Calculated properties

Task: estimate the DFT (PBEsol) result for gamma-magnesium dihydride (initial structure: Pbcn) (remark: doubtful).
Answer: mean linear thermal expansivity at 300 K 5.809 ppm/K and average Grüneisen parameter at 300 K 0.424

Q: What does DFT-LDA give for HfO₃Sn in R3m (remark: without LO-TO splitting)?
A: The maximum zone-center phonon frequency (no LO-TO splitting) is 612 cm^-1.

Task: estimate the r2SCAN meta-GGA result for CaTiIr2 in P4/mmm.
Answer: formation energy -0.7 eV per atom

Task: estimate the PBEsol on HSE06 bands+SOC result for Ga₂NP in Pmc2₁ (remark: doubtful).
Answer: μp at 300 K (isotropic average) 112.8 cm²/Vs

Q: What does r2SCAN meta-GGA give for AlB₈Mo₂Ta in P6/mmm?
A: The D_calc is 7.626 g/cm³, the average nearest-neighbour interatomic distance is 1.954 angstrom, the unit cell dimension a is 3.040 angstrom, the lattice constant c is 13.23 angstrom and the avg. NN distance at the Mo site (12 neighbors) is 2.438 angstrom.

Q: What does LAK give for Si₆VW₂ in C222 (remark: doubtful: it includes the strain energy of another functional's geometry)?
A: The formation energy is -0.2 eV per atom.

Task: estimate the optB88-vdW result for S₄SnW in P2/m (remark: without LO-TO splitting).
Answer: maximum zone-center phonon frequency (no LO-TO splitting) 353 cm^-1

Q: What does OFR2 give for F₂TeTh in Pmmn (-0.8% axial strain in the [001] direction)?
A: The atomic volume is 19 Å³ per atom.

Task: estimate the PET-OMat-S (machine-learned potential) result for Ge₇Si in R3m.
Answer: frequency of the lowest Γ-point optical mode (negative values denote imaginary frequencies) 51.24 cm^-1

Task: estimate the r2SCAN meta-GGA result for TiAlC2 in P4/mmm (on the lattice of HfAlC2).
Answer: average nearest-neighbour interatomic distance 2.226 angstrom and avg. NN distance at the Ti site (6 neighbors) 2.250 angstrom

Q: What does BEEF-vdW give for zinc telluride (ZnTe) in P6₄22 (+2.4% (11-20) biaxial strain, out-of-plane dimension fixed)?
A: The energy difference ΔE with respect to the unstrained lattice is 9.291 meV atom⁻¹ and the half-trace of the in-plane stress tensor (compression negative) is 2.256 GPa.

Q: What does DFT-LDA give for Ga₂GeMgN₄ in Pm?
A: The atomic volume is 11 Å³ per atom.

Q: What does PET-MAD-S 1.6+D3(BJ) (machine-learned potential) give for I₃PZn₃ in Pm?
A: The formation energy is -0.7 eV per atom.

Task: estimate the HSE06 hybrid DFT result for AgBHg₂S₄ in I-4 (lattice parameters set to AgHg₂BSe₄ values).
Answer: theoretical smallest direct gap 0.898 eV

Task: estimate the DFT (PBEsol) result for Al₂GaP₃ in Pmn2₁ (remark: without LO-TO splitting).
Answer: maximum zone-center phonon frequency (no LO-TO splitting) 450 cm^-1

Q: What does PBEsol on HSE06 bands+SOC give for AsB₂Sb in R3m (ε_biax = +1.6% in the (0001) plane)?
A: The one-third of the trace of the electron mobility tensor at 300 K is 491.4 cm²/Vs, the electron mobility at 300 K averaged over directions in the strained plane is 539.5 cm²/Vs, the electron mobility perpendicular to the strained plane at 300 K is 395.4 cm²/Vs and the mean μp within the strained plane at T = 300 K is 4068 cm²/Vs.

Q: What does HSE06 hybrid DFT give for kesterite-type copper zinc tin sulphide (+2% axial strain in the [001] direction)?
A: The frequency of the lowest Γ-point optical mode (negative values denote imaginary frequencies) is 75.91 cm^-1.

Task: estimate the r2SCAN meta-GGA result for CaRhZn₂ in R3m (lattice parameters set to CaAgZn₂ values).
Answer: DOS near EF (about ±0.2 eV) 0.519 states/eV per atom, avg. Fermi velocity vF 4.816 10⁵ m/s, ħω_p (directional average) 4.856 eV, free-carrier plasma energy in the ab plane 5.521 eV, c-axis unscreened plasma energy 3.127 eV and ⟨ρλ⟩ (orientational average) 13.88 10⁻¹⁶ Ω m²

Task: estimate the r2SCAN meta-GGA result for D019 Ir₃Mo (ε_biax = -0.75% in the (0001) plane).
Answer: DOS near EF (about ±0.2 eV) 0.561 states/eV per atom, energy difference ΔE with respect to the unstrained lattice 3.752 meV atom⁻¹ and half-trace of the in-plane stress tensor (compression negative) -5.723 GPa

Q: What does DFT (PBEsol) give for HfNbP in P-62m (remark: doubtful)?
A: The 300 K lattice-scattering resistivity in the basal plane is 281.3 μΩ cm, the phonon-induced electrical resistivity in the c direction at 300 K is 84.98 μΩ cm, the EPC constant λ is 1.471 and the mean free path of electrons at 300 K is 1.214 nm.

Q: What does r2SCAN meta-GGA give for pyrochlore Lu2Ti2O7 in Fd-3m?
A: The total (electronic + ionic) dielectric constant is 278.

Q: What does DFT (PBEsol) give for LISe (LiInSe₂) in R-3m?
A: The atomic volume is 21 Å³ per atom.

Q: What does DFT-LDA give for AlGa₂In₅N₈ in Cm (remark: doubtful: it includes the strain energy of another functional's geometry)?
A: The formation energy is -0.6 eV per atom.

Q: What does DFT (PBEsol) give for AgGaMg₂ in R3m?
A: The c33 is 132.9 GPa, the c44 is 26.70 GPa, the Poisson's ratio (Hill) is 0.318, the aggregate compressional wave velocity VP is 4.219 km/s, the polycrystalline shear wave velocity is 2.180 km/s and the Debye temperature derived from elastic moduli is 274.5 K.